Simulation summary

Formula, Functional, Remark, Result
"lithium (110) [Im-3m]/Pd2Ge (10-11) [P-62m] stack, coincidence cell 4", r2SCAN+rVV10, -, ideal work of separation (W_sep) 2.26 J m⁻²; minimum interfacial distance 2.38 Å; contact potential difference -1.26 eV
ditungsten carbide (010) [Pbcn]/silver orthosilicate (110) [P4_2/n] stack, r2SCAN+rVV10, this method failed a lab check: work of separation, ideal work of separation (W_sep) 3.00 J m⁻²
Im-3m Li(110) on P63/mmc Ti3SiC2(0001), r2SCAN+rVV10, -, ideal work of separation (W_sep) 2.43 J m⁻²; minimum interfacial distance 2.54 Å; contact potential difference -1.68 eV
calcium metaniobate (010) [Pbcn]/silicon carbide (110) [F-43m] stack, r2SCAN+rVV10, -, ideal work of separation (W_sep) 2.19 J m⁻²; minimum interfacial distance 1.67 Å; interface dipole -0.667 eV
Pm-3m PrMg(100) on P-3m1 Mg3Sb2(0001), r2SCAN+rVV10, this method failed a lab check: work of separation, ideal work of separation (W_sep) 1.53 J m⁻²
TaNi3 (001) [Pmmn]/nickel(II) sulfide (10-11) [R3m] stack, r2SCAN+rVV10, -, ideal work of separation (W_sep) 2.78 J m⁻²; minimum interfacial distance 2.10 Å; contact potential difference -0.543 eV
"distrontium germanide (100) [Pnma]/distrontium silicide (100) [Pnma] stack, coincidence cell 2", r2SCAN+rVV10, -, ideal work of separation (W_sep) 1.44 J m⁻²; minimum interfacial distance 3.23 Å; interface dipole 0.0426 eV
gallium arsenide (110) [F-43m]/strontium zirconate (110) [Pm-3m] stack, r2SCAN+rVV10, -, ideal work of separation (W_sep) 1.41 J m⁻²; minimum interfacial distance 1.93 Å; interface dipole 1.49 eV
"HoTl (110) [Pm-3m]/tungsten (100) [Im-3m] stack, coincidence cell 4", r2SCAN+rVV10, -, ideal work of separation (W_sep) 3.92 J m⁻²; minimum interfacial distance 2.93 Å; contact potential difference -0.551 eV
P63/mmc La(0001) on I-42d ZnGeAs2(101), r2SCAN+rVV10, this method failed a lab check: work of separation, ideal work of separation (W_sep) 2.17 J m⁻²
tungsten (100) [Pm-3n]/MgCu2 (100) [Fd-3m] stack, r2SCAN+rVV10, -, ideal work of separation (W_sep) 4.60 J m⁻²; minimum interfacial distance 2.53 Å; contact potential difference 0.0498 eV
niobium pentoxide (100) [C2/c]/magnesium iodide (0001) [P-3m1] stack, r2SCAN+rVV10, -, ideal work of separation (W_sep) 0.248 J m⁻²; minimum interfacial distance 3.23 Å; interface dipole 0.300 eV